DFT results

[r2SCAN on HSE06 geometries] wurtzite GaN, Ga_{N}, charge -1, spin 1/2, about Cs symmetry, nucleus: Ga with 4 N at 1.91 to 1.95 Å, 4.94 Å from the atom with the most spin, mean of 2 alike (remark: the isotropic part lacks core polarization; in a test radical the isotropic part was over 25% off the all-electron value): isotropic ⁶⁹Ga hyperfine coupling a = 36.3 MHz, axial ⁶⁹Ga hyperfine coupling b (A∥ = a + 2b) = 2.83 MHz